First-principles data

With r²SCAN+rVV10, we obtain for CrSI (Pmmn) (remark: the magnetic order is undecided) a maximum local magnetic moment of 2.80 μB, a μ_0M_s of 0.46 T and a FM stabilisation energy against the most favourable competing order of 0.0 meV per magnetic atom.
Calculations on Ir3MoO8 (Immm) with DFT-r2SCAN yield a maximum local magnetic moment of 0.61 μB, a μ_0M_s of 0.00 T, a magnitude of the spin polarisation of the Fermi-level density of states of 0.00 % and a FM stabilisation energy against the most favourable competing order of -24.2 meV per magnetic atom.